Calculated properties

amorphous indium zinc oxide with an atomic In:Zn ratio of 1:5, Zn atom (bonded to 4 O; 3.77 Å from the defect) at an O vacancy (charge +2; the missing O was bonded to 2 In and 2 Zn; nearest metals In at 2.4 Å, In at 2.5 Å, Zn at 2.6 Å, Zn at 2.6 Å and Zn at 3.4 Å) by r2SCAN (remark: not checked against measurements; a learned potential made the glass; without the cell's charged background, about 0.2 eV higher per unit of positive charge; with the core hole its sign may differ) => initial-state Zn 1s binding energy relative to the average for zinc in the defect-free film 0.09 eV, initial-state Zn 1s core-level shift (CLS) from the same atom's binding energy in the pristine structure 0.13 eV
Ta4N5 (space group I4/m), interstitial Ir by PBEsol on r2SCAN geometries (remark: not checked against measurements) => solution energy of Ir relative to bulk Ir 4.33 eV